Simulation summary

| compound | symmetry | theory | result |
|---|---|---|---|
| NbSeBr3 | P2/c, no. 13 | r2SCAN+rVV10 | formation energy -0.99 eV atom⁻¹ |
| CaTiF5 | C2/c, no. 15 | r2SCAN+U | magnitude of the Ti quadrupole coupling constant 21.0 MHz; highest-frequency Ti NQR line 4.17 MHz |
| Tl2TeBr2Cl4 | I4/m | HSE06 | theoretical Eg 2.89 eV |
| PdAuTe4 | C2/m, no. 12 | r2SCAN+rVV10 | density of states at the Fermi level with spin-orbit coupling 0.42 per eV per atom |
| CsYBeF6 | P2_1/m, no. 11 | r2SCAN | electron effective mass me* along the b direction 1.0 m_e; effective electron mass at 6° to the [101] direction 1.0 m_e; effective electron mass at 14° to the [10−1] direction 1.2 m_e |
| Ga2SeS2 | Cc, no. 9 | r2SCAN | average QTAIM atomic volume of Ga 13.2 Å³; average QTAIM atomic volume of Se 30.3 Å³; average QTAIM atomic volume of S 29.2 Å³ |
| La3Pt4Al4 | Immm | r2SCAN | G 36.9 GPa; Young's modulus 99.5 GPa; transverse contraction ratio 0.35; ρ_calc 9.60 g cm⁻³; bulk modulus 109 GPa; universal elastic anisotropy index 1.2 |
| Mg5Rh2 | R-3m | r2SCAN | B0 72 GPa |